{"formula": "amorphous-phase InGaZnO4", "case": "Ga atom (bonded to 5 O; 3.94 Å from the defect) at interstitial H (charge -1; as H on metal; nearest metals Ga at 1.6 Å, Zn at 1.8 Å, Zn at 2.9 Å, Ga at 3.1 Å and Zn at 3.5 Å)", "xc": "HSE06 on r²SCAN geometries", "remark": "such values missed their lab check; a learned potential made the glass; usually not the lowest form at this charge; includes a lasting rearrangement of the glass", "quadrupole coupling C_Q of ⁷¹Ga [MHz]": 16.2}